Calculated properties

Q: What does G0W0 from r²SCAN give for Sc4Al2O9 [P21/c]?
A: The smallest direct bandgap in single-shot GW (G₀W₀) with spin–orbit effects is 7.28 eV and the smallest vertical gap minus band gap by single-shot GW including spin-orbit effects is 0.04 eV.

Task: estimate the G0W0 from r²SCAN (with r²SCAN's spin-orbit coupling added) result for rock-salt PbTe [Fm-3m].
Answer: smallest direct bandgap in single-shot GW (G₀W₀) with spin–orbit effects 0.30 eV and smallest vertical gap minus band gap by single-shot GW including spin-orbit effects 0.00 eV